* OH on the (101) face of fluorinated anatase TiO2 with 5.2 terminal F and 5.2 bridging F per nm², associative (non-dissociative) adsorption at 0.86 nm⁻²: r2SCAN+rVV10 (remark: not checked against measurements) adsorption energy E_ads (negative = exothermic) -0.31 eV
* atomic H adsorbed on hydroxylated wurtzite ZnO(0001), with 5.6 bridging OH per nm², 0.92/nm² coverage: rev-vdW-DF2//r2SCAN+rVV10 (remark: not checked against measurements; a self-trapped state could be lower; the gap nearly closes, so it's sensitive to the cell and method; the slab has an unscreened polarization field; a bond of the surface opens) adsorption energy E_ads (negative = exothermic) -2.90 eV, binding energy relative to ½ H2 (negative = more stable than ½ H2) -0.47 eV
* AlCl3 adsorbate on 4H-SiC(0001) with a complete Si–H termination layer, associative (non-dissociative) adsorption at 1.02 nm⁻²: r2SCAN+rVV10 (remark: not checked against measurements; counts from the monomer, though the vapour can be largely dimers) adsorption energy E_ads (negative = exothermic) -0.45 eV
* SiHMe3 adsorbed on bare NiSi(010), in the setting Pnma, whose b is the shortest axis, associative (non-dissociative) adsorption at 0.89 nm⁻²: vdW-DF2 (remark: not checked against measurements; the thin slab distorts; the surface is metastable, as it has a lower form) adsorption energy E_ads (negative = exothermic) -0.46 eV